Calculated properties

Within r²SCAN, C-for-Si substitution at the (131) twin boundary of C54-TiSi2 (2.74 solute atoms per nm², with a the shortest axis and c the longest) is found to have a shortest C–Si interatomic distance of 1.81 Å, a shortest C–Ti interatomic distance of 2.08 Å, a q_Bader(C solute) of -2.44 e and a solute-induced expansion normal to the boundary (relative to the clean boundary) of 0.02 Å.
Within r²SCAN, interstitial C at the Σ9 (221)[1-10] symmetric tilt grain boundary in fluorite CoSi2 (2.36 solute atoms per nm²) is found to have a shortest C–Si interatomic distance of 1.85 Å, a shortest C–Co interatomic distance of 1.88 Å, a q_Bader(C solute) of -2.31 e and a solute-induced expansion normal to the boundary (relative to the clean boundary) of 0.15 Å.